We ran r²SCAN+rVV10 on a surface Si atom (bonded to Si and 2 Ge, and to In of the adsorbate; 1.9 Å below the adsorbate-free surface's top heavy atom) beside reacted InMe3 (split into CH3ClIn (with Cl from the slab, on Si) and C2H6 (with no bond to the surface)) on Si0.5Ge0.5(100)-(2×1), with one Cl on each dimer atom (coverage 0.82 per nm²) (remark: one random arrangement of the alloy; other products may be lower) and found that its silicon–silicon bond length is 2.37 angstrom, its shortest Si–Ge bond length is 2.41 angstrom, its maximum bond distance r_max(Si–Ge) is 2.46 angstrom and its length of the Si-In bond to the adsorbed species is 2.62 angstrom.